Task: estimate the HSE06 result for AlGa2AsSeS2 in Cm.
Answer: crystallographic density Dx 3.927 g cm⁻³, average nearest-neighbor distance 2.336 angstrom, a-axis lattice constant 13.01 angstrom, unit cell dimension b 3.792 angstrom, c-axis lattice parameter 6.694 angstrom and angle β between the conventional lattice vectors a and c 100.0 deg

Q: What does r²SCAN+rVV10 give for Ge4S7O in Cm?
A: The crystallographic density Dx is 3.860 g cm⁻³, the average nearest-neighbor distance is 2.280 angstrom, the a-axis lattice constant is 24.21 angstrom, the unit cell dimension b is 3.369 angstrom, the c-axis lattice parameter is 5.761 angstrom and the angle β between the conventional lattice vectors a and c is 103.6 deg.

Q: What does r²SCAN give for Mg2Cd2Zn2Te5S in C2?
A: The crystallographic density Dx is 4.874 g cm⁻³, the average nearest-neighbor distance is 2.621 angstrom, the a-axis lattice constant is 6.243 angstrom, the unit cell dimension b is 18.80 angstrom, the c-axis lattice parameter is 6.238 angstrom and the angle β between the conventional lattice vectors a and c is 90.36 deg.

Task: estimate the r²SCAN result for CaAl2Ge2O8 in P-3.
Answer: crystallographic density Dx 3.431 g cm⁻³, average nearest-neighbor distance 1.783 angstrom, a-axis lattice constant 5.233 angstrom, c-axis lattice parameter 7.495 angstrom and average nearest-neighbor distance at the 6-coordinate Ca site 2.413 angstrom